First-principles data

At the r2SCAN meta-GGA level, Ba1 O9 Re2 Sr2 (R3̄m) shows a field gradient Vzz (Ba) of -4.13 ×10²¹ V/m², a field gradient's asymmetry (Ba) of 0.21, a quadrupole coupling size (Ba) of 23.6 MHz, a highest NQR line (Ba) of 11.9 MHz, a field gradient Vzz (Sr) of -0.59 ×10²¹ V/m² and a field gradient's asymmetry (Sr) of 0.14.

According to r2SCAN meta-GGA, Ni2 Pd1 Pt2 (C2/m) has a field gradient Vzz (Ni) of -2.54 ×10²¹ V/m².

According to r2SCAN meta-GGA, Au4 Y1 Zn2 Zr1 (P4/mmm) has a field gradient Vzz (Au) of -2.80 ×10²¹ V/m², a field gradient's asymmetry (Au) of 0.52, a quadrupole coupling size (Au) of 37.1 MHz and a highest NQR line (Au) of 19.4 MHz.

According to r2SCAN+rVV10, NaAg2OsBr8 (P2/m) has a field gradient Vzz (Ag) of 0.61 ×10²¹ V/m² and a field gradient's asymmetry (Ag) of 0.25.

According to r2SCAN meta-GGA, Cs1 N1 O3 Os1 (Pnma) has a field gradient Vzz (Os) of 6.93 ×10²¹ V/m² and a field gradient's asymmetry (Os) of 0.38.

At the r2SCAN meta-GGA level, Al1 Fe2 Ga1 Pt2 Ti2 (P4̄m2) shows a field gradient Vzz (Pt) of -3.20 ×10²¹ V/m² and a field gradient's asymmetry (Pt) of 0.91.

At the r2SCAN meta-GGA level, Cu4 Pt3 (R3) shows a field gradient Vzz (Pt) of -3.09 ×10²¹ V/m² and a field gradient's asymmetry (Pt) of 0.98.

At the r2SCAN meta-GGA level, Sr2PtIrN2 (Pmmm) shows a field gradient Vzz (Ir) of -56.4 ×10²¹ V/m² and a field gradient's asymmetry (Ir) of 0.10.

According to r2SCAN meta-GGA, Ni2 Pt1 Si4 (R3̄m) has a field gradient Vzz (Pt) of -29.8 ×10²¹ V/m² and a field gradient's asymmetry (Pt) of 0.00.

According to r2SCAN+rVV10, C20H22AuF6N2O6Sb (P-1) has a field gradient Vzz (Au) of -62.2 ×10²¹ V/m² and a field gradient's asymmetry (Au) of 0.20.

According to r2SCAN meta-GGA, Ga1 Ir1 Mg1 Pd1 (Pmmm) has a field gradient Vzz (Ir) of -4.73 ×10²¹ V/m² and a field gradient's asymmetry (Ir) of 0.05.

According to r2SCAN meta-GGA, Ca1 In5 Pt1 (P4/mmm) has a field gradient Vzz (Pt) of 2.41 ×10²¹ V/m² and a field gradient's asymmetry (Pt) of 0.00.

At the r2SCAN+rVV10 level, Hg1 I6 Y2 (P3̄1m) shows a field gradient Vzz (Hg) of -2.53 ×10²¹ V/m², a field gradient's asymmetry (Hg) of 0.00, a quadrupole coupling size (Hg) of 23.7 MHz and a highest NQR line (Hg) of 11.8 MHz.

According to r2SCAN meta-GGA, Au1 Ga2 Ni1 Sr1 (P4/nmm) has a field gradient Vzz (Au) of -4.19 ×10²¹ V/m², a field gradient's asymmetry (Au) of 0.00, a quadrupole coupling size (Au) of 55.4 MHz and a highest NQR line (Au) of 27.7 MHz.

According to r2SCAN meta-GGA, CuAuO2 (R-3m) has a field gradient Vzz (Au) of -24.6 ×10²¹ V/m² and a field gradient's asymmetry (Au) of 0.09.

At the r2SCAN meta-GGA level, Al3 Au1 Rh2 (P4/mmm) shows a field gradient Vzz (Au) of 6.15 ×10²¹ V/m², a field gradient's asymmetry (Au) of 0.00, a quadrupole coupling size (Au) of 81.4 MHz and a highest NQR line (Au) of 40.7 MHz.

According to r2SCAN+rVV10, BiHgI (C2/m) has a field gradient Vzz (Hg) of -24.4 ×10²¹ V/m² and a field gradient's asymmetry (Hg) of 0.97.

According to r2SCAN meta-GGA, Au1 Ga1 Zn1 Zr1 (Pmmm) has a field gradient Vzz (Au) of 12.8 ×10²¹ V/m² and a field gradient's asymmetry (Au) of 0.44.

At the r2SCAN meta-GGA level, Ir1 La4 Pt2 (C2/m) shows a field gradient Vzz (Ir) of -11.9 ×10²¹ V/m², a field gradient's asymmetry (Ir) of 0.77, a quadrupole coupling size (Ir) of 234 MHz, a highest NQR line (Ir) of 128 MHz, a field gradient Vzz (Pt) of -13.7 ×10²¹ V/m² and a field gradient's asymmetry (Pt) of 0.24.

At the r2SCAN meta-GGA level, Cu3 Ir1 La2 Sn4 (P4̄m2) shows a field gradient Vzz (Ir) of -10.9 ×10²¹ V/m² and a field gradient's asymmetry (Ir) of 0.00.

At the r2SCAN meta-GGA level, Al3 Au2 Hf1 Ni1 Zr2 (Amm2) shows a field gradient Vzz (Au) of -17.4 ×10²¹ V/m², a field gradient's asymmetry (Au) of 0.20, a quadrupole coupling size (Au) of 231 MHz and a highest NQR line (Au) of 116 MHz.

At the r2SCAN meta-GGA level, Pt2 Rh1 Sr8 (C2/m) shows a field gradient Vzz (Pt) of -4.48 ×10²¹ V/m² and a field gradient's asymmetry (Pt) of 0.40.

At the r2SCAN meta-GGA level, Ir1 Ni14 Zn1 (Amm2) shows a field gradient Vzz (Ir) of -2.52 ×10²¹ V/m², a field gradient's asymmetry (Ir) of 1, a quadrupole coupling size (Ir) of 49.7 MHz and a highest NQR line (Ir) of 28.7 MHz.

At the r2SCAN+rVV10 level, Rb3KAu6S5 (P31m) shows a field gradient Vzz (Au) of -53.2 ×10²¹ V/m², a field gradient's asymmetry (Au) of 0.11, a quadrupole coupling size (Au) of 704 MHz and a highest NQR line (Au) of 352 MHz.